Simulation summary

VMn₂B₃ in C2/c, No. 15 / DFT (r2SCAN) / ρ 6.17 g/cm^3 / cohesion energy 5.51 eV/atom / N(E_F) 0.40 per eV per atom
V2O(PO4) in I41/amd / r2SCAN+U / ρ 3.92 g/cm^3 / energy relative to competing phases -39 meV/atom / N(E_F) 0.06 per eV per atom
K₄CuO₄ in I4̄, No. 82 / DFT (r2SCAN) / ρ 2.67 g/cm^3 / cohesion energy 3.11 eV/atom
UNiGa5 in P4/mmm / DFT (r2SCAN) / ρ 8.86 g/cm^3 / energy relative to competing phases -17 meV/atom / cohesion energy 3.88 eV/atom / N(E_F) 0.48 per eV per atom
VFeRu₂ in Fm3̄m, No. 225 / DFT-PBE / ρ 9.57 g/cm^3 / cohesion energy 6.05 eV/atom / N(E_F) 0.79 per eV per atom
Zr3Nb6Ga in P4/mmm / DFT-PBE / ρ 7.75 g/cm^3 / cohesion energy 6.39 eV/atom / N(E_F) 1.44 per eV per atom
BaCu2Te2 in Pnma / DFT (r2SCAN) / ρ 6.67 g/cm^3 / cohesion energy 3.74 eV/atom
Pt₄Sn in Cmmm, No. 65 / DFT-PBE / ρ 18.08 g/cm^3 / energy relative to competing phases 26 meV/atom / cohesion energy 5.33 eV/atom / N(E_F) 0.97 per eV per atom
Pb₂TiTcO₆ in C2/m, No. 12 / hybrid DFT (HSE06) / ρ 8.85 g/cm^3
SbNH₃Cl₇ in P1, No. 1 / r2SCAN+D4 / ρ 2.60 g/cm^3 / energy relative to competing phases 74 meV/atom
BaGdTh₂As₄ in Imma, No. 74 / r2SCAN+rVV10 / ρ 7.67 g/cm^3 / energy relative to competing phases 60 meV/atom / cohesion energy 5.51 eV/atom / N(E_F) 0.26 per eV per atom
PbCu₂SiS₄ in I4̄2m, No. 121 / DFT (r2SCAN) / ρ 5.07 g/cm^3 / energy relative to competing phases 48 meV/atom / cohesion energy 3.93 eV/atom; vs lab value: PbCu2SiS4 (α, trigonal): density = 5.0664 g/cm³ (calculated from X-ray cell)
TlGaSnSe₄ in P2, No. 3 / DFT (r2SCAN) / ρ 5.44 g/cm^3 / energy relative to competing phases 50 meV/atom / cohesion energy 3.14 eV/atom; vs lab value: TlGaSnSe4 (cubic, Pa-3): density = 5.77 g/cm³ (X-ray density)
Ni₃Sb₂S₂ in C2/m, No. 12 / DFT (r2SCAN) / ρ 6.61 g/cm^3 / cohesion energy 3.90 eV/atom / N(E_F) 0.288 per eV per atom
RbTiCl3 in P-6m2 / DFT-PBE / ρ 2.95 g/cm^3 / energy relative to competing phases 24 meV/atom / cohesion energy 3.78 eV/atom
MgScS₂ in I4₁/amd, No. 141, no spin / DFT (r2SCAN) / ρ 3.13 g/cm^3 / cohesion energy 4.72 eV/atom / N(E_F) 0.42 per eV per atom